r2SCAN+U gives BeFeSiO₄ [#146] a fully quasiharmonic direction-averaged coefficient of linear thermal expansion at 300 K (r²SCAN+U) of 2.3 ppm/°C, a r²SCAN+U fraction of the positive part of CTE(300 K) compensated by modes with γi < 0 of 28 % and a thermoelastic relaxation strength ΔTE (r2SCAN+U, T = 300 K) of 0.87 parts per thousand. r2SCAN+U predicts that AlTi(BO₃)₂ [#148] has a fully quasiharmonic direction-averaged coefficient of linear thermal expansion at 300 K (r²SCAN+U) of 5.6 ppm/°C, a r²SCAN+U fraction of the positive part of CTE(300 K) compensated by modes with γi < 0 of 0.00 % and a κ_lat/α_linear (300 K, r2SCAN+U) of 4.97 MW/m. r2SCAN+U predicts that Mo₂Si₂O₇ [#12] has a fully quasiharmonic direction-averaged coefficient of linear thermal expansion at 300 K (r²SCAN+U) of 1.8 ppm/°C, a r²SCAN+U fraction of the positive part of CTE(300 K) compensated by modes with γi < 0 of 38 % and a thermoelastic relaxation strength ΔTE (r2SCAN+U, T = 300 K) of 0.63 parts per thousand. r2SCAN+U+rVV10 gives LiCuO₂ [#141] a fully quasiharmonic direction-averaged coefficient of linear thermal expansion at 300 K (r²SCAN+U) of 16.4 ppm/°C and a r²SCAN+U fraction of the positive part of CTE(300 K) compensated by modes with γi < 0 of 0.00 %. r2SCAN+U predicts that Pt₂TiO₆ [#136] has a fully quasiharmonic direction-averaged coefficient of linear thermal expansion at 300 K (r²SCAN+U) of 3.3 ppm/°C and a r²SCAN+U fraction of the positive part of CTE(300 K) compensated by modes with γi < 0 of 10 %. r2SCAN+U predicts that BaMoO3 [P4/mmm] has a fully quasiharmonic direction-averaged coefficient of linear thermal expansion at 300 K (r²SCAN+U) of 7.8 ppm/°C and a r²SCAN+U fraction of the positive part of CTE(300 K) compensated by modes with γi < 0 of 0.00 %. In the lab, BaMoO3 (Pm-3m) shows a linear thermal expansion coefficient of 9.46 10⁻⁶/K (mean coefficient, undoped, dilatometry and HT-XRD).